Simulation summary

crystal; space group; case; method; remark; result
an extra Be atom in fluorosilicate glass (SiOF) with 7% F; -; charge 0, mean over cells' lowest sites; r2SCAN+rVV10 on r2SCAN geometries; "not checked against measurements; the glass is a bond-switching model"; "solution energy with respect to elemental bulk Be 0.59 eV; solution energy relative to a free Be atom -3.29 eV"
hexagonal Pd2Si; P-62m; one B atom captured by the Pd monovacancy, symmetry-distinct Pd site of lowest energy, 2 B–Si and 4 B–Pd contacts, vacancy creation included, B via conversion of B2H6 to H2, elemental Pd reservoir; PBEsol on rescaled r2SCAN geometries; "not checked against measurements; a site further from the vacancy may bind it more"; "dissolution energy neglecting zero-point vibrations 2.82 eV; solution energy E_sol with r²SCAN ZPE 2.47 eV"
trigonal Nb2N; P-31m; one C atom captured by the N monovacancy, the lowest of the inequivalent N sites, C coordinated by 6 Nb, vacancy formation included, C supplied by CH4 releasing H2, removed N to the pure element; r²SCAN; not checked against measurements; "dissolution energy neglecting zero-point vibrations 2.43 eV; E_sol (with ZPE) 1.88 eV"
cubic PtAl2; Fm-3m; Pt-site Mn; RPBE on r2SCAN geometries; not checked against measurements; Mn impurity formation energy, referenced to bulk Mn and bulk Pt 3.12 eV
amorphous MgAl2O4; -; one Ar atom, at one cell's lowest site, centred 2.36 Å from the nearest atom of the undisturbed glass, closest contact Ar to Mg 2.55 Å; PBE0-D3(BJ) on r2SCAN+rVV10 geometries; "not checked against measurements; a learned potential made the glass; bonds of the glass change"; ΔE_sol (free gas → dissolved state, negative if exothermic) 0.75 eV
cubic ScAl; Pm-3m; Al-site W; r²SCAN; not checked against measurements; W impurity formation energy, referenced to bulk W and bulk Al 0.55 eV
cubic Al3Sc; Pm-3m; Sc-site Os, element-rich limits at μi = μi(pure element) or where a vacancy formation energy reaches zero, other compounds neglected; r²SCAN; not checked against measurements; "defect formation energy of dissolved Os, Al-rich chemical potentials, bulk Os reference 0.40 eV; defect formation energy of dissolved Os, Sc-rich chemical potentials, bulk Os reference 2.36 eV"
hexagonal NbN; P-6m2; Ti interstitial defect; PBEsol on r2SCAN geometries; not checked against measurements; Ti defect formation energy (reference: elemental bulk Ti) 9.51 eV
isolated Rh atom dissolved in compacted a-SiO2; -; charge +1, Fermi level at the gap centre, ⟨lowest-energy site⟩ averaged over the simulation cells; r2SCAN+rVV10 on r2SCAN geometries; "not checked against measurements; the glass is a bond-switching model"; "solution energy with respect to elemental bulk Rh 3.34 eV; solution energy relative to a free Rh atom -2.45 eV"
trigonal Ta2C; P-3m1; Ta-site Bi, element-rich limits at μi = μi(pure element) or where a vacancy formation energy reaches zero, other compounds neglected; optB86b-vdW on r2SCAN geometries; not checked against measurements; "defect formation energy of dissolved Bi, Ta-rich chemical potentials, bulk Bi reference 5.13 eV; defect formation energy of dissolved Bi, C-rich chemical potentials, bulk Bi reference 4.14 eV"
hexagonal Ta2AlC; P63/mmc; Ta-site Mo; RPBE on r2SCAN geometries; not checked against measurements; Mo impurity formation energy, referenced to bulk Mo and bulk Ta 0.76 eV
hexagonal NbSi2; P6222; Ga interstitial defect; RPBE on r2SCAN geometries; "not checked against measurements; it pushes an atom of Si off its site"; Ga defect formation energy (reference: elemental bulk Ga) 3.55 eV
cubic Ni3Si; Pm-3m; I interstitial defect, ground-state site, I source: HI, by-product: H2; RPBE on rescaled r2SCAN geometries; "not checked against measurements; the lowest interstitial has a host atom off its site, which may take a high barrier to reach; the whole cell distorts with the interstitial, so it may depend much on the cell's size; the small cell strains the interstitial, raising its energy"; "dissolution energy neglecting zero-point vibrations 7.22 eV; solution energy E_sol with r²SCAN ZPE 7.24 eV"
amorphous SiO2 of ordinary density, built by bond switching; -; one Xe atom, at one cell's lowest site, centred 3.2 Å from the nearest atom of the undisturbed glass, closest contact Xe to O 3.27 Å; rev-vdW-DF2 on r2SCAN+rVV10 geometries; "not checked against measurements; the glass is a bond-switching model"; ΔE_sol (free gas → dissolved state, negative if exothermic) -0.21 eV
cubic NiAl; Pm-3m; Ni-site Cr, element-rich limits at μi = μi(pure element) or where a vacancy formation energy reaches zero, other compounds neglected; r²SCAN; not checked against measurements; "defect formation energy of dissolved Cr, Ni-rich chemical potentials, bulk Cr reference 1.56 eV; defect formation energy of dissolved Cr, Al-rich chemical potentials, bulk Cr reference 0.50 eV"
cubic Mo3Al; Pm-3n; Al-site Ti; optB86b-vdW on r2SCAN geometries; not checked against measurements; Ti impurity formation energy, referenced to bulk Ti and bulk Al 0.78 eV